DFT results

beta-diboron trioxide (Cmc21) by GW (G₀W₀@r²SCAN) -> theoretical Eg (direct) 12.36 eV, spectral weight of the quasiparticle peak at the VBM 0.83, quasiparticle renormalization factor Z at the CBM 0.88
K2Ag2TiTe4 (C222) by r²SCAN+rVV10 -> potassium electric field gradient (Vzz) -0.63 ×10²¹ V/m², K-site field-gradient asymmetry parameter 0.83, magnitude of e²qQ/h at the K site 0.922 MHz, highest NQR transition frequency for K 0.511 MHz, titanium electric field gradient (Vzz) -0.86 ×10²¹ V/m², Ti-site field-gradient asymmetry parameter 0.23
Y3Se2 (P-3m1) by r²SCAN+rVV10 -> optical reflectivity R at 450 nm 28 %, optical reflectivity R at 550 nm 56 %, optical reflectivity R at 633 nm 59 %, optical reflectivity R at 650 nm 58 %
C18H18Cu3N18Na2O6 (P-1) by r²SCAN+rVV10 shifted to the HSE06 gap -> theoretical excess of the optical onset over the energy gap 0.18 eV, absorption threshold for vertical transitions at α = 10 μm⁻¹ 3.38 eV, direct contribution to the absorption coefficient at 589 nm 0.00 per μm, ideal solar cell efficiency for a 0.5 μm thick absorber with direct absorption only 10.4 %